{"formula": "lithium nickel cobalt oxide Li3Ni4CoO8", "sg": "C2/m", "xc": "r²SCAN", "atomic volume [Å³ per atom]": 8.4}
{"formula": "cerium nickel nitride Ce2NiN3", "sg": "Immm", "xc": "r²SCAN", "E_f [eV per atom]": -1.31}
{"formula": "strontium calcium oxide SrCaO2", "sg": "Pmmn", "xc": "r2SCAN+rVV10", "atomic volume [Å³ per atom]": 15.3}
{"formula": "Ca2MnTeO6", "sg": "P21/c", "xc": "r2SCAN+U", "atomic volume [Å³ per atom]": 12.2}
{"formula": "ZrBe2", "sg": "Imma", "xc": "r²SCAN", "E_f [eV per atom]": -0.16}
{"formula": "MnIn2", "sg": "P4/mmm", "xc": "r²SCAN", "magnetic moment per atom [Bohr magnetons per atom]": 0.00}
{"formula": "As8S14", "sg": "P-1", "xc": "r2SCAN+D4", "computed energy band gap [eV]": 1.11}
{"formula": "K6Ni5Mn6O21(O2)", "sg": "P1", "xc": "r2SCAN+U", "magnetic moment per atom [Bohr magnetons per atom]": 0.00}
{"formula": "Sn (tin)", "sg": "R-3", "xc": "r²SCAN", "magnetic moment per atom [Bohr magnetons per atom]": 0.00}
{"formula": "lead lutetium gold selenide PbLuAuSe3", "sg": "C2/m", "xc": "rev-vdW-DF2", "magnetic moment per atom [Bohr magnetons per atom]": 0.00}
{"formula": "tellurohauchecornite (BiNi9TeS8)", "xc": "r²SCAN", "density [g/cm3]": 6.50, "energy above the lowest-energy combination of other phases [meV atom⁻¹]": 42, "atomization energy per atom [eV per atom]": 4.09, "DOS at the Fermi level [per eV per atom]": 0.48, "observed": "BiNi9TeS8 (tellurohauchecornite, P4/mmm): density 6.5 g/cm³"}
{"formula": "lanthanum platinum silicide La2Pt3Si", "sg": "P-1", "xc": "r²SCAN", "computed energy band gap [eV]": 0.00}